Simulation summary

compound  case  method  ground-state partial charge on Ti from Bader analysis [e]  Q_Bader of Ti (final state, incl. core-hole charge) [e]
pristine TiN (100) facet  surface Ti atom (bonded to 5 N, and to N of the adsorbate; 0.1 Å above the adsorbate-free surface's top heavy atom) beside intact adsorbed pyridine, adsorbed at a surface density of 0.86 × 10¹⁴ per cm²  r²SCAN on r²SCAN+rVV10 geometries  1.94  1.56